First-principles data

[hybrid DFT (HSE06)] tin sulfide SnS2 [Fd-3m, No. 227]: calculated bandgap energy = 2.1 eV; vs measured: SnS2 (2H, P-3m1): band gap = 2.2 eV (indirect)
[DD-RSH-CAM with spin-orbit coupling] potassium selenide K2Se5 [P212121, No. 19]: calculated bandgap energy = 1.9 eV
[DFT (r2SCAN)] V2NH [R-3m, No. 166]: calculated bandgap energy = 0.0 eV
[DD-RSH-CAM with spin-orbit coupling] yttrium aluminum telluride YAlTe3 [Ama2, No. 40]: calculated bandgap energy = 1.9 eV
[hybrid DFT (HSE06)] AgGaSnSe4 [I-4]: calculated bandgap energy = 1.9 eV; vs measured: AgGaSnSe4 (tetragonal): band gap = 1.7 eV
[hybrid DFT (HSE06)] calcium manganese sulfide Ca4MnS5 [I-4, No. 82]: calculated bandgap energy = 3.8 eV
[evGW0] MgZn4Te5 [P3m1]: calculated bandgap energy = 2.7 eV
[HSE06 with spin-orbit coupling] In2GeTe4 [I-4, No. 82]: calculated bandgap energy = 1.0 eV
[hybrid DFT (HSE06)] rhombohedral C60 polymer (C): calculated bandgap energy = 1.3 eV; vs measured: C (diamond): band gap = 5.5 eV (indirect, CVD diamond, EELS)
[hybrid DFT (HSE06)] barium tin oxide BaSn3O4 [P-62c, No. 190]: calculated bandgap energy = 2.6 eV
[hybrid DFT (HSE06)] IO3 [P-1, No. 2]: calculated bandgap energy = 3.5 eV
[hybrid DFT (HSE06)] potassium lutetium zinc telluride KLuZnTe3 [Cmcm, No. 63]: calculated bandgap energy = 2.1 eV
[evGW0] ordered Cd0.8Zn0.2Te [R3m, No. 160]: calculated bandgap energy = 1.8 eV; vs measured: Cd0.8Zn0.2Te (alloy, F-43m): optical gap = 1.57 eV (300 K, transmission cut-on energy, optical transmission)
[hybrid DFT (HSE06)] cadmium beryllium telluride CdBe4Te5 [I-4m2, No. 119]: calculated bandgap energy = 2.5 eV
[G0W0 with spin-orbit coupling] ordered Ga0.5Al0.5Se [P-6m2, No. 187]: calculated bandgap energy = 2.3 eV
[hybrid DFT (HSE06)] thallium strontium selenide Tl2SrSe2 [R-3m, No. 166]: calculated bandgap energy = 1.8 eV